| Crystal | Case | Theory | Calculated band gap [eV] | experiment |
|---|---|---|---|---|
| D022 TaAl3 | shear strain of +1.5% between the [100] and [001] directions | r²SCAN | 0.00 | unstrained TaAl3 (I4/mmm): band gap = 0 eV (metallic, no gap) |